First-principles data

compound	symmetry	system	functional	remark	surface formation energy [J/m²]
RhAsP	P21	(100) surface, 16.2 Å film	rev-vdW-DF2	doubtful: it includes the strain energy of another functional's geometry	1.28
AgSb3(10-10) surface	R-3m	12.1 Å slab	HSE06 hybrid DFT	doubtful: it includes the strain energy of another functional's geometry	0.26
Cd5SSe3Te(11-20) surface	R3m	6.5 Å slab	r2SCAN meta-GGA	-	0.36
WMo2Co2(110) surface	I4mm	10.9 Å slab	DFT (PBEsol)	doubtful	2.78
Hg3STe2	I-4m2	(100) surface, 4.5 Å film	PET-OMat-S (machine-learned potential)	-	0.07
CrAu8Ag2(001) surface	P-1	7.6 Å slab	HSE06 hybrid DFT	not the ground state; doubtful: it includes the strain energy of another functional's geometry	1.03
Ta2NbP	Cmcm	(010) surface, 9.6 Å film	r2SCAN meta-GGA	-	2.71
USbTe(100) surface	P4/nmm	6.4 Å slab	DFT (PBEsol)	-	1.00
CaPd4Ga2Al(10-10) surface	R-3m	5.0 Å slab	AM05	doubtful: it includes the strain energy of another functional's geometry	1.22
Mn2GaGe(110) surface	I4mm	7.7 Å slab	DFT (PBEsol)	doubtful	1.81
uranium arsenide(001) surface	Fm-3m	14.2 Å slab	rVV10	doubtful: it includes the strain energy of another functional's geometry	1.05
CrB-type molybdenum monoboride(100) surface	-	6.3 Å slab	AM05	doubtful: it includes the strain energy of another functional's geometry	4.25
CsSnF3	Pnma	(010) surface, 4.5 Å film	r2SCAN meta-GGA	doubtful: it includes the strain energy of another functional's geometry	0.14
SrAg3Ga2	C2/m	(110) surface, 4.1 Å film	PET-MAD-S 1.6 (machine-learned potential)	-	0.91
ThCd2(10-11) surface	P6/mmm	13.3 Å slab	mBEEF	doubtful: it includes the strain energy of another functional's geometry	0.90
Sr8MgIn2(001) surface	Immm	16.1 Å slab	optB88-vdW	doubtful: it includes the strain energy of another functional's geometry	0.53